r2SCAN+rVV10 predicts that a (001)-oriented surface of CsK<sub>8</sub>Br in I4/mmm, tetragonal has a surface energy of 0.11 J/m2. r2SCAN gives a (110)-oriented surface of ErMgHg<sub>2</sub> in Fm-3m, cubic a surface energy of 0.99 J/m2. r2SCAN predicts that a (103)-oriented surface of Mg<sub>6</sub>GeSb in P4/nmm, tetragonal has a surface energy of 0.62 J/m2. r2SCAN gives a (001)-oriented surface of YMnCo<sub>4</sub> in I-4m2, tetragonal a surface energy of 1.99 J/m2. r2SCAN predicts that the (10-1) surface of Be2InGa3Sn2As8 in P2 (remark: may be polar) has a surface energy of 0.87 J/m2. r2SCAN+rVV10 predicts that the (100) surface of Ag2HgBr4 in Cmmm has a surface energy of 0.26 J/m2. r2SCAN+U predicts that a (311)-oriented surface of pyrochlore WO<sub>3</sub> (remark: may be polar) has a surface energy of 0.84 J/m2. r2SCAN predicts that the (211) surface of ZnAl3 in Pm-3m has a surface energy of 0.96 J/m2. r2SCAN gives a (211)-oriented surface of La<sub>3</sub>Se<sub>4</sub> in I-43d, cubic a surface energy of 0.62 J/m2. r2SCAN+rVV10 predicts that a (01-15)-oriented surface of Na<sub>4</sub>CaBi<sub>2</sub> in R-3m, rhombohedral has a surface energy of 0.47 J/m2. r2SCAN predicts that the (110) surface of Tl2In3Ga3Te14 in I-4 has a surface energy of 0.17 J/m2. r2SCAN+rVV10 gives a (011)-oriented surface of Cs<sub>3</sub>AlSb<sub>2</sub> in P2<sub>1</sub>/c, monoclinic a surface energy of 0.24 J/m2. r2SCAN predicts that a (108)-oriented surface of B<sub>3</sub>O<sub>2</sub>F<sub>5</sub> in P2<sub>1</sub>/c, monoclinic has a surface energy of 0.08 J/m2. r2SCAN gives a (11-24)-oriented surface of BaBeSi in P6<sub>3</sub>/mmc, hexagonal a surface energy of 0.73 J/m2. PBEsol predicts that the (210) surface of C15 ZrV2 in Fd-3m has a surface energy of 2.36 J/m2. r2SCAN gives the (01-13) surface of Pd5Zn2In2 in P-3m1 a surface energy of 1.06 J/m2. r2SCAN gives a (01-12)-oriented surface of LiSrAlSb<sub>2</sub> in P3m1, trigonal (remark: may be polar) a surface energy of 0.51 J/m2. r2SCAN gives a (221)-oriented surface of BaTaO<sub>3</sub> in Pm-3m, cubic a surface energy of 1.32 J/m2. r2SCAN predicts that a (110)-oriented surface of SrCaNi<sub>2</sub>H<sub>6</sub> in Fm-3m, cubic (spin-restricted) has a surface energy of 0.77 J/m2. r2SCAN+rVV10 gives the (11-20) surface of Mg4InGa3Sb4Se4 in P3m1 a surface energy of 0.60 J/m2. r2SCAN gives a (10-10)-oriented surface of Rb<sub>2</sub>PtF<sub>6</sub> in P-3m1, trigonal a surface energy of 0.25 J/m2. r2SCAN predicts that a (010)-oriented surface of ScNbO<sub>4</sub> in P2<sub>1</sub>, monoclinic has a surface energy of 1.15 J/m2. r2SCAN predicts that a (100)-oriented surface of PrRe<sub>4</sub>B<sub>4</sub> in P4<sub>2</sub>/n, tetragonal has a surface energy of 2.27 J/m2. r2SCAN predicts that a (102)-oriented surface of RbSnF<sub>3</sub> in Pnma, orthorhombic has a surface energy of 0.20 J/m2.